{"compound": "cubic W", "space_group": "Im-3m", "system": "W_i at the ⟨100⟩ edge dislocation, Burgers vector ⟨100⟩, line along ⟨011⟩, glide plane (011), one defect per 8.9 Å of line", "method": "GGA-PBEsol", "remark": "the same calculation in r2SCAN missed its lab check; may not be converged with the cell's size", "binding energy to the dislocation (positive = attractive) [eV]": 11.15}
{"compound": "GaAs", "space_group": "F-43m", "system": "Si on As's site at the As core of the Lomer edge dislocation, Burgers vector 1/2⟨110⟩, line along ⟨110⟩, glide plane (001), core structure: 5/7 ring, one defect per 16.0 Å of line", "method": "r²SCAN", "remark": "this method missed its lab check in Si; the clean dislocation would itself be charged; includes the potential of a charged line, which depends on the cell; the crystal between the cell's cores is strongly sheared", "segregation energy to the dislocation for charge state -1, sign chosen so that positive means attraction [eV]": 0.79}
{"compound": "hexagonal SiC", "space_group": "P6_3mc", "system": "S substituting for C at the Si-core basal-plane 90° Shockley partial, 4H polytype, Burgers vector 1/3⟨1-100⟩, line along ⟨11-20⟩, glide plane (0001), core structure: glide set, with the single-period reconstruction, one defect per 12.3 Å of line", "method": "dielectric-dependent r²SCAN hybrid on r²SCAN geometries", "remark": "the same calculation in r2SCAN missed its lab check in Si", "segregation energy to the dislocation for charge state +2, sign chosen so that positive means attraction [eV]": 1.34}
{"compound": "cubic GaP", "space_group": "F-43m", "system": "Cu_i at the Ga-terminated core of the Lomer dislocation, Burgers vector 1/2⟨110⟩, line along ⟨110⟩, glide plane (001), core structure: 5/7 ring, one defect per 15.4 Å of line", "method": "HSE06 on r²SCAN geometries", "remark": "the same calculation in r2SCAN missed its lab check in Si; may be much too strong, as the cell's other dislocations add to the shear; includes the potential of a charged line, which depends on the cell; the crystal between the cell's cores is strongly sheared", "defect–dislocation binding energy at EF = EV + 0.5 eV, positive for attraction [eV]": 1.00, "defect–dislocation binding energy at EF = EV + 1.59 eV, positive for attraction [eV]": 1.00}
{"compound": "cubic Ta", "space_group": "Im-3m", "system": "substitutional Zn (Ta site) at the 1/2⟨111⟩ dislocation of edge character, Burgers vector 1/2⟨111⟩, line along ⟨112⟩, glide plane (110), one defect per 8.0 Å of line", "method": "GGA-PBEsol", "remark": "the same calculation in r2SCAN missed its lab check", "binding energy to the dislocation (positive = attractive) [eV]": 0.61}
{"compound": "cubic InP", "space_group": "F-43m", "system": "In-site Fe in the core of the 90° In-core Shockley partial, Burgers vector 1/6⟨112⟩, line along ⟨110⟩, glide plane (111), core structure: glide set, with the double-period reconstruction, one defect per 16.7 Å of line", "method": "HSE06 on r²SCAN geometries", "remark": "the same calculation in r2SCAN missed its lab check in Si; includes the potential of a charged line, which depends on the cell", "binding energy to the dislocation, positive if they attract, Fermi level 64% of the way up the gap, charge +1 at the core and -1 in the bulk [eV]": 0.62, "segregation energy to the dislocation for charge state -1, sign chosen so that positive means attraction [eV]": -0.12}
{"compound": "cubic Si", "space_group": "Fd-3m", "system": "Mn interstitial at the 90° Shockley partial dislocation, Burgers vector 1/6⟨112⟩, line along ⟨110⟩, glide plane (111), core structure: glide set, with the single-period reconstruction, one defect per 15.4 Å of line", "method": "r²SCAN", "remark": "this method missed its lab check; the clean core has a lower form, which was corrected for", "defect–dislocation binding energy at EF = EV + 0.08 eV, positive for attraction [eV]": 0.45, "defect–dislocation binding energy at EF = EV + 0.59 eV, positive for attraction [eV]": 0.60}
{"compound": "hexagonal GaN", "space_group": "P6_3mc", "system": "beryllium interstitial at an a-type edge dislocation threading along [0001], Burgers vector 1/3⟨11-20⟩, line along [0001], glide plane (1-100), core structure: 8 ring, one defect per 10.4 Å of line", "method": "r²SCAN", "remark": "this method missed its lab check in Si; the clean core has a lower form, which was corrected for; the core shifts or is rebuilt, so it depends on the defects' spacing", "dislocation binding energy with the Fermi level at the middle of the band gap, positive if attractive, defect charge +2 in the bulk and 0 at the dislocation core [eV]": 4.39, "segregation energy to the dislocation for charge state +2, sign chosen so that positive means attraction [eV]": 3.26}
{"compound": "cubic Pt", "space_group": "Fm-3m", "system": "Mg solute substituting for Pt at the 60° dislocation with Burgers vector 1/2⟨110⟩, Burgers vector 1/2⟨110⟩, line along ⟨110⟩, glide plane (111), one defect per 8.3 Å of line", "method": "r²SCAN on PBEsol geometries", "remark": "this method missed its lab check in other metals", "binding energy to the dislocation (positive = attractive) [eV]": 0.02}
{"compound": "cubic GaSb", "space_group": "F-43m", "system": "F_i at the Ga-terminated core of the 90° Shockley partial, Burgers vector 1/6⟨112⟩, line along ⟨110⟩, glide plane (111), core structure: glide set, with the double-period reconstruction, one defect per 17.3 Å of line", "method": "r²SCAN", "remark": "this method missed its lab check in Si; depends on the cell, as carriers may sit on the other dislocation", "dislocation binding energy with the Fermi level at the middle of the band gap, positive if attractive, defect charge -1 in the bulk and 0 at the dislocation core [eV]": 1.06, "segregation energy to the dislocation for charge state -1, sign chosen so that positive means attraction [eV]": 0.13}
{"compound": "cubic Nb", "space_group": "Im-3m", "system": "In_Nb at the 1/2⟨111⟩ screw dislocation, Burgers vector 1/2⟨111⟩, line along ⟨111⟩, one defect per 8.5 Å of line", "method": "RPBE on PBEsol geometries", "remark": "the same calculation in r2SCAN missed its lab check in other metals; only the best place tried, as it's hardly bound or is repelled", "binding energy to the dislocation (positive = attractive) [eV]": -0.07}
{"compound": "cubic Mo", "space_group": "Im-3m", "system": "V replacing Mo at a ⟨100⟩ dislocation of edge character, Burgers vector ⟨100⟩, line along ⟨011⟩, glide plane (011), one defect per 8.9 Å of line", "method": "RPBE on PBEsol geometries", "remark": "the same calculation in r2SCAN missed its lab check in other metals", "binding energy to the dislocation (positive = attractive) [eV]": 0.39}
{"compound": "AlN", "space_group": "P63mc", "system": "V on Al's site at the threading mixed (a+c) dislocation, Burgers vector 1/3⟨11-23⟩, line along [0001], glide plane (1-100), lowest core structure found, one defect per 10.0 Å of line", "method": "HSE06 on r²SCAN geometries", "remark": "the same calculation in r2SCAN missed its lab check in Si; may not be converged with the cell's size", "segregation energy to the dislocation for charge state 0, sign chosen so that positive means attraction [eV]": 1.02, "segregation energy to the dislocation for charge state +2, sign chosen so that positive means attraction [eV]": 1.97, "segregation energy to the dislocation for charge state +1, sign chosen so that positive means attraction [eV]": 1.23, "segregation energy to the dislocation for charge state -1, sign chosen so that positive means attraction [eV]": 2.19}
{"compound": "cubic ZnS", "space_group": "F-43m", "system": "P substituting for S at the Zn core of a 30° Shockley partial, Burgers vector 1/6⟨112⟩, line along ⟨110⟩, glide plane (111), core structure: glide set, unreconstructed, one defect per 15.2 Å of line", "method": "HSE06 on r²SCAN geometries", "remark": "the same calculation in r2SCAN missed its lab check in Si; includes the potential of a charged line, which depends on the cell", "segregation energy to the dislocation for charge state -1, sign chosen so that positive means attraction [eV]": 0.88}